With rev-vdW-DF2, we obtain for CF2C(O)CC(CF3)O* → CF3C(O)CC(CF)O* + F* on Rh(100) (remark: not checked against measurements) a reaction energy (each species adsorbed separately) of -0.70 eV.
With RPBE//r2SCAN+rVV10, we obtain for the etch step (*C)3CH + H2O(g) + H2O(g) → (*C)3C(OH) + H2(g) + H2O(g) (H2O replacing H, with a second H2O as the proton's relay) on diamond(111) surface with a full monolayer of H, one per top C atom (A_cell = 0.88 nm²) (remark: not checked against measurements) a reaction energy (from the separated reactants to the separated products) of 1.17 eV.